Calculated properties

RhCl₃·(CH₃)₃CNH₂ adduct preceding gas-phase protolysis to Rh((CH₃)₃CNH)Cl₂ and HCl, singlet; ωB97X-D3(BJ); d(Rh–C) of the additional bond between the reactants 2.73 Å; bond order (Mayer) of the additional Rh···C bonding interaction between the reactants 0.14; Σq_Hirshfeld (atoms of reactant 1) -0.43 e
transition state of the gas-phase protolysis RhCp(CO)2 + CH3C(O)OH → Rh(CH3C(O)O)(CO)2 + CpH, singlet path; ωB97X-D3(BJ); bond-breaking Rh···C distance 2.35 Å; Rh-C Mayer bond order (breaking bond) 0.78; bond-breaking H···O distance 1.25 Å; H-O Mayer bond order (breaking bond) 0.43; d(Rh–O) of the forming bond 2.10 Å; Mayer bond order (MBO) of the Rh–O bond being formed 0.37